First-principles data

[GGA-PBEsol] Al, (0001) film, about 7 Å thick, with Ag for the outermost Al: work function Φ = 4.75 eV
[r2SCAN meta-GGA] RuCoNiAl (110) [F4̄3m], film thickness 4.1 Å (remark: doubtful: it includes the strain energy of another functional's geometry): γ_surf = 2.07 J m-2